We ran r²SCAN on crystalline Ta3MoC4 on a-ZrO2, interfacial oxygen 4.5 nm⁻² (remark: a learned potential made the glass; this method failed its lab check) and found that its effective gate work function φm,eff is 5.293 eV.
We ran r²SCAN on NbSn on a-HfSiO4 (remark: a learned potential made the glass; this method failed a lab check: effective work function on HfO₂) and found that its effective gate work function φm,eff is 4.735 eV.